DFT results

An O atom (bonded to 2 In and 1 Zn; 2.66 Å from the defect) at interstitial H (charge -1; as H on metal; nearest metals Zn at 1.7 Å, In at 1.9 Å, Zn at 2.3 Å, Zn at 2.9 Å and Ga at 3.1 Å) in amorphous In-Ga-Zn oxide (In:Ga:Zn = 1:1:2) was studied in HSE06 on r²SCAN geometries (remark: such values missed their lab check; a learned potential made the glass; usually not the lowest form at this charge; includes a lasting rearrangement of the glass), where its quadrupole coupling C_Q of ¹⁷O equals 4.69 MHz.
incoming Cl atom adsorbed on Rh(211) with 7.5 O per nm² already on the surface (lateral cell area: 1.07 nm²) was studied in optB88-vdW//rev-vdW-DF2 (remark: the same calculation in rev-vdW-DF2 missed its lab check on clean surfaces), where its adsorption energy (negative if bound) equals -3.07 eV and its change in adsorption energy from the clean surface (positive if weaker) equals 0.76 eV.